DFT results

hydrogenated amorphous silicon carbon nitride (SiCN:H) with 21 at.% H (model composition Si46N32C26H28), reaction Si-C + H2O → Si-OH + H-C of one molecule with one Si-C bond, mean value for 3 representative bonds by PBE0-D3(BJ) on r2SCAN+rVV10 geometries (remark: the same calculation in r2SCAN+rVV10 missed its lab check on reaction energies; the glass is a bond-switching model; this glass's gap and easiest reactions may be those of defects; many such bonds gave no path) -> reaction energy (from the free gas and the empty glass, negative if favourable) -0.88 eV